First-principles data

ZnLa5Si3 in P-62m by r2SCAN meta-GGA => shear modulus 19.4 GPa, Young's modulus 52.0 GPa, Poisson ratio 0.34, density 5.65 g/cm³, hydrostatic bulk modulus 53.2 GPa, universal anisotropy index 0.36